{"compound": "gas-phase dissociative electron attachment e⁻ + HfCp2F → HfCp2 + F⁻", "method": "B2GP-PLYP-D3(BJ)//ωB97X-D3(BJ)", "remark": "not checked against measurements; a ground state's spin is unsure", "thermodynamic threshold (T = 0 K) [eV]": 3.49}
{"compound": "reaction RuI(CO)(g) + e⁻ → Ru(CO)⁻(g) + I(g)", "method": "PBE0-D3(BJ)//ωB97X-D3(BJ)", "remark": "not checked against measurements; includes a large, rough spin-orbit shift; a ground state's spin is unsure", "thermodynamic threshold (T = 0 K) [eV]": 1.48}
{"compound": "the gas-phase dissociative electron attachment e⁻ + VCl3(NMe2) → VCl3 + NMe2⁻", "method": "ωB97M-V//ωB97X-D3(BJ)", "remark": "not checked against measurements", "thermodynamic threshold (T = 0 K) [eV]": 2.08}
{"compound": "gas-phase dissociative electron attachment e⁻ + SiMe2(OEt)2 → SiMe2(OEt)⁻ + OEt", "method": "ωB97M-V//ωB97X-D3(BJ)", "remark": "not checked against measurements; a structure keeps a stray imaginary mode", "thermodynamic threshold (T = 0 K) [eV]": 4.16}
{"compound": "gas-phase ion-pair formation e⁻ + Ru(acac)(cod) → Ru(acac)⁻ + cod⁺ + e⁻", "system": "acac: acetylacetonato, cod: 1,5-cyclooctadiene", "method": "PBE0-D3(BJ)//ωB97X-D3(BJ)", "remark": "not checked against measurements", "thermodynamic threshold (T = 0 K) [eV]": 11.59}
{"compound": "the gas-phase dissociative ionization e⁻ + SiF2BrI → SiFBrI + F⁺ + 2 e⁻", "method": "r2SCAN-D4//ωB97X-D3(BJ)", "remark": "not checked against measurements", "thermodynamic threshold (T = 0 K) [eV]": 23.88}
{"compound": "dissociative (e,2e) reaction of gas-phase InHFCl leading to neutral InFCl and the H⁺ ion", "method": "CCSD(T)//ωB97X-D3(BJ)", "remark": "not checked against measurements", "thermodynamic threshold (T = 0 K) [eV]": 16.51}
{"compound": "gas-phase dissociative electron attachment e⁻ + GaBr3(OMe2) → GaBr3⁻ + Me2O", "method": "PBE0-D3(BJ)//ωB97X-D3(BJ)", "remark": "not checked against measurements", "thermodynamic threshold (T = 0 K) [eV]": -1.14}
{"compound": "gas-phase dissociative ionization e⁻ + SbCl2(OMe) → SbCl2 + OCH3⁺ (rearranged) + 2 e⁻", "method": "ωB97M-V//ωB97X-D3(BJ)", "remark": "not checked against measurements", "thermodynamic threshold (T = 0 K) [eV]": 10.23}
{"compound": "gas-phase dissociative electron attachment e⁻ + TeH(SiMe3) → Te(SiMe3)⁻ + H", "method": "ωB97M-V//ωB97X-D3(BJ)", "remark": "not checked against measurements", "thermodynamic threshold (T = 0 K) [eV]": 0.58}
{"compound": "dipolar dissociation (DD) channel e⁻ + SnF2Cl2 → F⁻ + [SnFCl2]⁺ + e⁻ (gas phase)", "method": "CCSD(T)//ωB97X-D3(BJ)", "remark": "not checked against measurements", "thermodynamic threshold (T = 0 K) [eV]": 10.38}
{"compound": "reaction H2NCH2CH2NH2(g) + e⁻ → NH2CH2CH2NH⁻(g) + H(g)", "system": "parent molecule: ethylenediamine", "method": "CCSD(T)//ωB97X-D3(BJ)", "remark": "not checked against measurements", "thermodynamic threshold (T = 0 K) [eV]": 3.35}
{"compound": "gas-phase dissociative ionization e⁻ + TiCl3(OiPr) → TiCl3⁺ + OiPr + 2 e⁻", "method": "r2SCAN-D4//ωB97X-D3(BJ)", "remark": "not checked against measurements", "thermodynamic threshold (T = 0 K) [eV]": 12.96}
{"compound": "the gas-phase dissociative ionization e⁻ + Mo(MeCp)(CO)(NO) → Mo(MeCp)(CO)⁺ + NO + 2 e⁻", "method": "r2SCAN-D4//ωB97X-D3(BJ)", "remark": "not checked against measurements", "thermodynamic threshold (T = 0 K) [eV]": 10.03}
{"compound": "gas-phase dissociative ionization e⁻ + TeH(OMe) → Te(OMe)⁺ + H + 2 e⁻", "method": "ωB97M-V//ωB97X-D3(BJ)", "remark": "not checked against measurements", "thermodynamic threshold (T = 0 K) [eV]": 10.94}
{"compound": "dipolar dissociation (DD) channel e⁻ + Si2Cl6 → Cl⁻ + [Si(SiCl3)Cl2]⁺ + e⁻ (gas phase)", "method": "ωB97M-V//ωB97X-D3(BJ)", "remark": "not checked against measurements", "thermodynamic threshold (T = 0 K) [eV]": 8.51}
{"compound": "gas-phase dissociative electron attachment e⁻ + Si(SiMe3)Cl2 → Si(SiMe3)Cl⁻ + Cl", "method": "B2GP-PLYP-D3(BJ)//ωB97X-D3(BJ)", "remark": "not checked against measurements", "thermodynamic threshold (T = 0 K) [eV]": 2.31}
{"compound": "OH⁺ + C + 2e⁻ fragmentation channel of gas-phase C(OH) under electron ionization", "method": "B2GP-PLYP-D3(BJ)//ωB97X-D3(BJ)", "remark": "not checked against measurements", "thermodynamic threshold (T = 0 K) [eV]": 18.37}
{"compound": "gas-phase dissociative ionization e⁻ + Si(iPr)F3 → SiF3⁺ + iPr + 2 e⁻", "method": "r2SCAN-D4//ωB97X-D3(BJ)", "remark": "not checked against measurements", "thermodynamic threshold (T = 0 K) [eV]": 12.89}
{"compound": "gas-phase dissociative ionization e⁻ + GaMe(OEt) → GaMe + OEt⁺ (rearranged) + 2 e⁻", "method": "r2SCAN-D4//ωB97X-D3(BJ)", "remark": "not checked against measurements", "thermodynamic threshold (T = 0 K) [eV]": 8.77}
{"compound": "the gas-phase dissociative ionization e⁻ + ZnMe(nBu) → ZnMe⁺ + nBu + 2 e⁻", "method": "CCSD(T)//ωB97X-D3(BJ)", "remark": "not checked against measurements", "thermodynamic threshold (T = 0 K) [eV]": 10.32}
{"compound": "gas-phase dissociative ionization e⁻ + GaCl2(NEt2) → GaCl(NEt2)⁺ + Cl + 2 e⁻", "method": "ωB97M-V//ωB97X-D3(BJ)", "remark": "not checked against measurements", "thermodynamic threshold (T = 0 K) [eV]": 11.04}
{"compound": "dipolar dissociation (DD) channel e⁻ + SiF3 → F⁻ + [SiF2]⁺ + e⁻ (gas phase)", "method": "r2SCAN-D4//ωB97X-D3(BJ)", "remark": "not checked against measurements", "thermodynamic threshold (T = 0 K) [eV]": 11.94}
{"compound": "gas-phase dissociative electron attachment e⁻ + Hnacnac → nacnac⁻ + H", "system": "parent molecule: N,N'-dimethyl-2,4-pentanediimine (enamine), nacnac: the neutral radical of the N,N'-dimethyl-2,4-pentanediiminato ligand", "method": "ωB97M-V//ωB97X-D3(BJ)", "remark": "not checked against measurements", "thermodynamic threshold (T = 0 K) [eV]": 2.16}